First-principles data

- (100)-oriented Si0.5Ge0.5 with a 2×1 surface whose dimer atoms each carry one Cl, etch step (*Ge)GeCl3 + *Si-Cl → *Ge-*Si + GeCl4(g), where the two that stay were already bonded before the step (GeCl4 leaving, with a neighbour's Cl; once the site has reacted with 2 HCl), on the Ge atom starting with three Ge–Cl bonds (2.15, 2.15, 2.16 Å) and one Ge–Ge bond (2.49 Å), rupture of the 2.49 Å bond, 1.22 nm² per cell: r2SCAN+rVV10 (remark: includes the strain of a crowded layer; may include the relief of strain in an etched pit; one random arrangement of the alloy) change in the cell's outward dipole (after the step, with any gaseous product gone, from the surface before the step) 0.17 e Å
- Ge(111) surface with each topmost Ge atom bonded to one H atom, etch step H(g) → H (on the site's neighbour Ge), with the surface's Ge-Ge parted (the first reaction of H• near the Ge-Ge back bond of (*Ge)3GeH), 1.25 nm² surface cell: r2SCAN+rVV10 change in the cell's outward dipole (with the products adsorbed, from the surface before the step) -0.10 e Å